Calculations on vanadium dioxyfluoride (Pm) with r2SCAN+U+rVV10 yield a total magnetic moment per atom of 0.00 μB/atom.
Calculations on CsCoBr₃ (P6₃/mmc) with PBEsol+U yield an ε(0) of 8.8.
With DFT-r2SCAN, we obtain for Cs₂K₄Fe₂O₅ (C2/m) a total magnetic moment per atom of 0.00 μB/atom.
With DFT-HSE06, we obtain for Ba₄As₂O (I4mm) a theoretical band-gap energy of 1.26 eV.